First-principles data

amorphous In-Ga-Zn oxide (In:Ga:Zn = 3:1:2), O atom (bonded to 2 In and 1 Ga; 3.38 Å from the defect) at interstitial H (charge +1; as a hydroxyl; nearest metals In at 2.6 Å, In at 2.6 Å, In at 2.7 Å, In at 3.1 Å and In at 3.3 Å)
functional: r²SCAN
remark: not checked against measurements; a learned potential made the glass; without the cell's charged background, about 0.2 eV higher per unit of positive charge; with the core hole its sign may differ
initial-state O 1s binding-energy shift (relative to its element's mean in the defect-free film): -0.27 eV
initial-state O 1s binding-energy shift (relative to the same atom without the defect): 0.04 eV

amorphous In-Ga-Zn-O (In:Ga:Zn = 4:2:3), O atom (bonded to 2 In and 1 Ga; to 3 In and 1 Ga without the defect; 3.36 Å from the defect) at interstitial H (charge -1; as a hydroxyl; nearest metals Zn at 2.5 Å, In at 2.7 Å, In at 2.7 Å, In at 2.9 Å and Ga at 3.1 Å)
functional: r²SCAN
remark: not checked against measurements; a learned potential made the glass; it may ionize in a larger cell; metals trap two of the electrons, and in HSE06 such forms are almost never as stable as charge +1; without the cell's charged background, about 0.2 eV higher per unit of positive charge; with the core hole its sign may differ
initial-state O 1s binding-energy shift (relative to its element's mean in the defect-free film): 0.06 eV
initial-state O 1s binding-energy shift (relative to the same atom without the defect): 0.09 eV

amorphous In-Ga-Zn-O (In:Ga:Zn = 1:3:6), O atom (bonded to 1 Ga and 2 Zn; 3.27 Å from the defect) at an O vacancy (charge 0; the missing O was bonded to 1 Ga and 2 Zn; nearest metals Ga at 1.5 Å, Zn at 1.6 Å, Zn at 2.6 Å, Ga at 2.9 Å and Zn at 3.7 Å)
functional: r²SCAN
remark: not checked against measurements; a learned potential made the glass; includes a lasting rearrangement of the glass; with the core hole its sign may differ
initial-state O 1s binding-energy shift (relative to its element's mean in the defect-free film): -1.10 eV
initial-state O 1s binding-energy shift (relative to the same atom without the defect): -0.49 eV

a-In-Zn-O (cation ratio In:Zn = 1:1), O atom (of a hydroxyl; neighbours Zn at 2.17 Å (which has 5 O), In at 2.28 Å (6 O), In at 2.30 Å (6 O); H at 0.972 Å; 0.97 Å from the defect) at interstitial H (charge -1; as a hydroxyl; nearest metals In at 2.3 Å, In at 2.7 Å, Zn at 2.8 Å, In at 2.8 Å and Zn at 3.0 Å)
functional: r²SCAN
remark: not checked against measurements; a learned potential made the glass; it may ionize in a larger cell; metals trap two of the electrons, and in HSE06 such forms are almost never as stable as charge +1; includes a lasting rearrangement of the glass; without the cell's charged background, about 0.2 eV higher per unit of positive charge; with the core hole its sign may differ
initial-state O 1s binding-energy shift (relative to its element's mean in the defect-free film): 0.74 eV
initial-state O 1s binding-energy shift (relative to the same atom without the defect): 0.91 eV